1. NiAs-type NbS, NiAs-type before relaxation: RPA@r2SCAN formation energy -1.16 eV per atom
2. AgCd$_{2}$GaS$_{4}$ in Pm: DFT-LDA formation energy -0.62 eV per atom